formula & symmetry & method & remark & mixing energy relative to SiGe and SiC in the Cmc21 structure [meV/atom] \\
\hline
ordered Si$_{1.5}$Ge$_{0.5}$C & P2$_{1}$ & SevenNet-l3i5 (machine-learned potential) & doubtful: the cell and its end members may not have kept one structure & -152.1 \\